r2SCAN predicts that BaZn in Pnma, No. 62 has a phonon-limited resistivity at 300 K along the most conductive direction (r2SCAN) of 87.13 μΩ cm.